DFT results

r2SCAN+D3(BJ) gives a neutral Sb-on-Bi antisite defect (Sb_{Bi}) (site 3 of 3) in Bi₃ScSb₂Te₉ (P3m1) (periodic cell with 45 atoms) an average outward relaxation of the first-neighbor shell around the defect of -0.045 Å and a maximum displacement of a host atom from its unrelaxed position of 0.071 Å.
DFT-r2SCAN predicts that the (10-10) surface of AsTe2 (P-3m1) (14.3 Å film) (remark: doubtful) has a D(E) averaged from about 0.2 eV below to about 0.2 eV above E_F of 0.482 states/eV per atom.
optB88-vdW gives a (001) thin film of Zn₃Y (thickness of about 10 Å, with substitution of the outermost Zn by Li) a D(E) averaged from about 0.2 eV below to about 0.2 eV above E_F of 0.628 states/eV per atom.
DFT-HSE06 predicts that a (001) slab of MoNb₁₀ (C2/m) (6.2 Å thick) has an electron work function of 3.6 eV.
DFT-PBEsol gives a Cd-for-Zn substitution (Cd_{Zn}) (site 4 of 4) in ordered Hg₀.₅Zn₀.₅Se (P3m1) (substitution level 1/12) a substitution energy of 0.1 eV.
r2SCAN+rVV10 predicts that NiC4N2H8O4 (C2/m) has a largest local magnetic moment (spin contribution) of 1.677 Bohr magnetons.
PET-OMAD-S (machine-learned potential) gives Hg substituting for Ga (site 1 of 3) in InGa3As4 (Pm) (1 in 12) a substitution energy of 1.1 eV.
DFT-r2SCAN gives Pb₃La₅Sb (P6₃/mcm) a unit cell dimension a of 9.851 Å and a lattice constant c of 7.343 Å.
DFT-r2SCAN predicts that a neutral Mn vacancy (site 1 of 3) in Mn3WO6 (R3) (40-atom cell) has a total magnetization of the cell of 23 Bohr magnetons and a largest local magnetic moment (spin contribution) of 4.308 Bohr magnetons.
DFT-HSE06 gives Bi₄Sn₄RbCs₃ (Cm) (remark: doubtful: it includes the strain energy of another functional's geometry) a CsSnBi–RbSnBi mixing energy (P63mc endmembers as reference) of 0.710 meV per atom.
DFT-HSE06 predicts that Br substituting for S (site 1 of 3) in Cu2ZnSnS4 (Pmn21) (1 in 16) has a calculated largest gap near E_F of 0.636 eV, a calculated HOMO-LUMO gap of 0.507 eV, a total magnetization of the cell of 1 Bohr magnetons and a largest local magnetic moment (spin contribution) of 0.178 Bohr magnetons.
DFT-PBEsol gives a neutral H interstitial defect (Hᵢ) in CrHf₂N₃ (Immm) (30-atom cell, μ_i = μ_i(pure element)) a ΔE_f of 1.6 eV.
BLYP gives a Ni-for-Ir substitution (Ni_{Ir}) in Ir₂Ta₂La (I4/mmm) (doped with 5.56% nickel) a D(E) averaged from about 0.4 eV below to about 0.4 eV above E_F of 0.652 states/eV per atom.
DFT-HSE06 predicts that the (010) surface of Sr6N2OF3 (C2/m) (11.1 Å film) (remark: doubtful: the average over energy may be far from the value at the Fermi level itself, and can even change the other way) has a D(E) averaged from about 0.2 eV below to about 0.2 eV above E_F of 0.161 states/eV per atom.
DFT (LDA) gives a neutral C interstitial defect (Cᵢ) in AgZr₄ (I4/mmm) (25-atom cell, Zr-rich growth conditions) (remark: doubtful: it includes the strain energy of another functional's geometry) a ΔE_f of -1.6 eV.
HISS gives Ga₃Ta₄Hf₄Si (P2) a D(E) averaged from about 0.4 eV below to about 0.4 eV above E_F of 0.335 states/eV per atom.